DFT results

the Se adatom defect in free-standing monolayer GaSe was studied in HSE06 hybrid DFT (remark: the same atoms are lower as another defect; such sites, shapes and spins missed their lab check), where its M$_{tot}$ (spin only, q = +2) equals 0.0 μB, its M$_{tot}$ (spin only, q = +1) equals 1 μB, its M$_{tot}$ (spin only, q = 0) equals 0.0 μB, its M$_{tot}$ (spin only, q = -1) equals 1 μB and its M$_{tot}$ (spin only, q = -2) equals 0.0 μB. Within HSE06 hybrid DFT, an O vacancy near the interface of amorphous Al2O3 on amorphous InGaZnO4 (3.8 Å into the amorphous InGaZnO4 from interface 1, at a site bonded to 3 Ga) (remark: one site in one model) is found to have a M$_{tot}$ (spin) for charge state 0 of 0.00 μB and a shortest Ga-Ga distance across the vacancy in charge state 0 of 2.59 Å. interstitial O atom in the vicinity of the a-SiO$_2$/a-InGaZnO$_4$ interface (1.1 Å from interface 2 in a-InGaZnO$_4$, bonded to 3 In for q = +2 and to 1 Ga + 2 Zn for q = -2) was studied in HSE06 hybrid DFT (remark: one site in one model; the defect moves or rebonds away from this site), where its M$_{tot}$ (spin) for charge state 0 equals 0.00 μB, its nearest-neighbour distance of the O atom (O–In), q = 0 equals 2.097 Å and its Q(O) from IAO analysis, charge state 0 equals -0.86 e. Within HSE06 hybrid DFT, chromium atom replacing hafnium in a free-standing 1T-HfS$_2$ monolayer (remark: such sites, shapes and spins missed their lab check) is found to have a M$_{tot}$ (spin only, q = -1) of 3 μB, a nearest-neighbor distance of the Cr atom (to S) in the -1 charge state of 2.47 Å and a q$_{Bader}$(Cr), charge state -1 of 1.44 e. Within HSE06 hybrid DFT, an O vacancy near the interface of amorphous HfO2 on amorphous InGaZnO4 (2.7 Å into the amorphous InGaZnO4 from interface 1, at a site bonded to 1 Ga + 1 In + 1 Zn) (remark: one site in one model) is found to have a M$_{tot}$ (spin) for charge state +2 of 0.00 μB and a shortest distance between neighbouring atoms across the vacancy, Zn-In, charge state +2 of 3.25 Å. Within HSE06 hybrid DFT, V_O near the interfaces of a HfO$_2$/SiO$_2$ bilayer on Si(001) (in a-HfO$_2$, 3.5 Å from interface 2, the first SiO$_2$–HfO$_2$ interface, 3-fold Hf-coordinated site) (remark: one site in one model; the defect moves or rebonds away from this site) is found to have a M$_{tot}$ (spin) for charge state +2 of 0.00 μB and a shortest Hf-Hf distance across the vacancy in charge state +2 of 3.25 Å. Within HSE06 hybrid DFT, near-interface oxygen vacancy in a-Al$_2$O$_3$/a-SiO$_2$ (site in the amorphous Al$_2$O$_3$ film, 1.2 Å off interface 1, CN = 3 (Al)) (remark: one site in one model) is found to have a M$_{tot}$ (spin) for charge state +2 of 0.00 μB and a shortest Al-Al distance across the vacancy in charge state +2 of 3.38 Å. oxygen vacancy (V_O) in the vicinity of the HfO$_2$/Si(001) interface (interface 2 (bottom Si(001) face against a-HfO$_2$), d = 3.2 Å into the HfO$_2$, site bonded to 3 Hf atoms) was studied in HSE06 hybrid DFT (remark: one site in one model), where its M$_{tot}$ (spin) for charge state 0 equals 0.00 μB and its shortest Hf-Hf distance across the vacancy in charge state 0 equals 3.20 Å.